First-principles data

Y2AgSe [Cmcm, orthorhombic] / MS-PBEl / computed energy gap 0.00 eV
NbGa5Se9 [P1], close pair / PBEsol+DMFT / highest long-lived on-site d-electron moment in the paramagnetic (PM) phase 0.070 Bohr magnetons / highest instantaneous on-site magnetic moment of the d electrons 1.632 Bohr magnetons